DFT results

| crystal | symmetry | system | functional | work function [eV] |
|---|---|---|---|---|
| CrMnTe2 | R3m | (11-20) surface, 6.6 Å film | GGA-PBE | 4.71 |